Calculated properties

We ran r²SCAN on the Sr-Pd-In compound Sr2Pd4In3 (Cmce, orthorhombic) and found that its mean Bader atomic volume of strontium is 18.8 Å^3, its mean Bader atomic volume of palladium is 23.7 Å^3 and its mean Bader atomic volume of indium is 21.5 Å^3.

We ran r²SCAN on Sr2Au (Pnma) and found that its heat of formation is -0.55 eV per atom.

We ran r²SCAN+rVV10 on RbK2Ag3P2 (rubidium potassium silver phosphide) (R-3m, rhombohedral) and found that its occupation n_4p per Rb atom is 6.0, its normalized first moment of the occupied Rb 4p projected density of states about the VBM is -11.99 eV, its occupation n_3p per K atom is 6.0, its normalized first moment of the occupied K 3p projected density of states about the VBM is -14.33 eV, its occupation n_4d per Ag atom is 9.8 and its normalized first moment of the occupied Ag 4d projected density of states about the VBM is -4.24 eV.

We ran r²SCAN+U+rVV10 on CsAgV2Cl8 (P-3) and found that its occupation n_3p per Cl atom is 5.5 and its normalized first moment of the occupied Cl 3p projected density of states about the VBM is -3.07 eV.

We ran r²SCAN+rVV10 on the Pt-Ag-Bi compound PtAgBi2 (P-3m1, trigonal) and found that its calculated band gap with SOC is 0.00 eV.

When Y2CuSi2 (yttrium copper silicide) (C2/m, monoclinic) is calculated with r²SCAN, the mean Bader atomic volume of yttrium is 16.2 Å^3, the mean Bader atomic volume of copper is 16.4 Å^3 and the mean Bader atomic volume of silicon is 24.0 Å^3.

We ran r²SCAN on La3TlC (lanthanum thallium carbide) (Pm-3m, cubic) and found that its heat of formation is -0.42 eV per atom.

When the Fe-Zr-Al compound Fe2ZrAl (Fm-3m, cubic) is calculated with r²SCAN, the reflection dip wavelength λ_dip is 550 nm and the reflectance at the dip is 42 %.